Computed values

compound & symmetry & system & functional & remark & result \\
\hline
indium phosphide & No. 216 & constant hydrostatic P = −2 GPa, tension ∥ [111], other σij relaxed, σ and ε referenced to the state under P alone & PBEsol & - & Cauchy stress at 15% tensile strain 10.1 GPa; Cauchy stress at 16.2% tensile strain 9.96 GPa; Cauchy stress at 17.5% tensile strain 9.63 GPa \\
ruthenium aluminide & No. 221 & strained along the (110) plane normal, no lateral cell relaxation & RPBE & - & Cauchy stress at 1.2% tensile strain 3.91 GPa; Cauchy stress at 3% tensile strain 9.16 GPa; Cauchy stress at 6% tensile strain 16.4 GPa; Cauchy stress at 9% tensile strain 21.9 GPa; Cauchy stress at 12% tensile strain 26.1 GPa; Cauchy stress at 15% tensile strain 29.1 GPa \\
iridium & No. 225 & under [211] uniaxial tensile stress & r2SCAN & past the first instability in r2SCAN & Cauchy stress at 7.5% tensile strain 33.5 GPa; Cauchy stress at 10% tensile strain 39.4 GPa; Cauchy stress at 12.5% tensile strain 42.0 GPa; Cauchy stress at 15% tensile strain 41.4 GPa; Cauchy stress at 17.5% tensile strain 38.8 GPa \\
germanium & No. 227 & periodically ordered alloy containing 1 Sn_Ge per 8 Ge lattice sites, charge-neutral Ge7Sn cell with P-43m symmetry, under [111] uniaxial tensile stress, remaining stresses zero & PBEsol & - & Cauchy stress at 1% tensile strain 1.17 GPa; Cauchy stress at 2.5% tensile strain 2.77 GPa; Cauchy stress at 5% tensile strain 5.38 GPa; Cauchy stress at 7.5% tensile strain 7.79 GPa; Cauchy stress at 10% tensile strain 9.63 GPa; Cauchy stress at 12.5% tensile strain 11.3 GPa \\
Au & Fm-3m & in tension along [111], other stresses relaxed & r2SCAN & - & Cauchy stress at 1% tensile strain 0.68 GPa; Cauchy stress at 2.5% tensile strain 1.76 GPa; Cauchy stress at 5% tensile strain 3.51 GPa \\
AlN & P63mc & wurtzite structure, under a constant hydrostatic pressure of 8 GPa, in tension along [0001], other stresses relaxed, stress and strain counted from the hydrostatic state & r2SCAN & - & Cauchy stress at 1% tensile strain 3.60 GPa; Cauchy stress at 2.5% tensile strain 9.29 GPa; Cauchy stress at 5% tensile strain 19.1 GPa; Cauchy stress at 7.5% tensile strain 28.7 GPa; Cauchy stress at 10% tensile strain 37.6 GPa; Cauchy stress at 12.5% tensile strain 45.1 GPa \\
molybdenum & No. 229 & under [100] uniaxial tensile stress & RPBE & - & Cauchy stress at 12.5% tensile strain 27.4 GPa; Cauchy stress at 13.8% tensile strain 27.1 GPa; Cauchy stress at 15% tensile strain 25.9 GPa \\
molybdenum disilicide & No. 139 & C11b-type, [111] tensile loading, transverse and shear stresses relaxed & PBEsol & past the first instability in r2SCAN & Cauchy stress at 12.5% tensile strain 36.3 GPa; Cauchy stress at 15% tensile strain 38.6 GPa; Cauchy stress at 17.5% tensile strain 39.3 GPa; Cauchy stress at 18.2% tensile strain 39.0 GPa; Cauchy stress at 18.8% tensile strain 38.9 GPa; Cauchy stress at 19.4% tensile strain 38.0 GPa \\
silicon & No. 227 & periodically ordered alloy containing 1 Sn_Si per 8 Si lattice sites, charge-neutral Si7Sn cell with P-43m symmetry, under [111] uniaxial tensile stress, remaining stresses zero & PBEsol & - & Cauchy stress at 15% tensile strain 16.8 GPa; Cauchy stress at 17.5% tensile strain 17.4 GPa; Cauchy stress at 20% tensile strain 17.2 GPa; Cauchy stress at 22.5% tensile strain 16.7 GPa \\
scandium trialuminide & No. 221 & L12-ordered, fully relaxed [111] tensile test & PBEsol & - & Cauchy stress at 30% tensile strain 16.1 GPa; Cauchy stress at 32.5% tensile strain 15.9 GPa; Cauchy stress at 35% tensile strain 15.7 GPa \\
strontium titanate & No. 221 & cubic perovskite structure, in tension along [111], other stresses relaxed & r2SCAN & in r2SCAN the structure is unstable, or nearly so, even before it's strained; run without spin, though a magnetic state lies lower at the highest stress & Cauchy stress at 1% tensile strain 2.97 GPa; Cauchy stress at 2.5% tensile strain 7.24 GPa; Cauchy stress at 5% tensile strain 13.9 GPa; Cauchy stress at 7.5% tensile strain 19.9 GPa; Cauchy stress at 10% tensile strain 25.5 GPa; Cauchy stress at 12.5% tensile strain 30.5 GPa \\
tantalum & No. 229 & strained along the (111) plane normal, no lateral cell relaxation & r2SCAN & past the first instability in r2SCAN & Cauchy stress at 45% tensile strain 36.6 GPa; Cauchy stress at 48% tensile strain 36.4 GPa; Cauchy stress at 51% tensile strain 36.1 GPa; Cauchy stress at 54% tensile strain 35.7 GPa \\
titanium disilicide & No. 70 & C54 crystal, b axis shortest and c longest, stretched parallel to [001], all but the axial stress relaxed & PBEsol & past the first instability in r2SCAN & Cauchy stress at 25% tensile strain 31.1 GPa; Cauchy stress at 27.5% tensile strain 28.9 GPa \\
C & Fd-3m & under a constant hydrostatic tension of 2 GPa, in tension along [111], other stresses relaxed, stress and strain counted from the hydrostatic state & RPBE & - & Cauchy stress at 13.8% tensile strain 76.2 GPa; Cauchy stress at 15% tensile strain -69.8 GPa \\
SiO2 & P3121 & α-quartz structure, in uniaxial strain normal to (10-10), lateral lattice held & PBEsol & past the peak, where the crystal may have given way & Cauchy stress at 37.5% tensile strain 46.1 GPa \\
gallium arsenide & No. 216 & [100] tensile test at a constant confining pressure of 4 GPa, other stresses relaxed, stress and strain measured from the hydrostatically compressed state & r2SCAN & - & Cauchy stress at 1% tensile strain 0.93 GPa; Cauchy stress at 2.5% tensile strain 2.36 GPa; Cauchy stress at 5% tensile strain 4.86 GPa; Cauchy stress at 7.5% tensile strain 7.49 GPa; Cauchy stress at 10% tensile strain 10.1 GPa; Cauchy stress at 12.5% tensile strain 12.8 GPa \\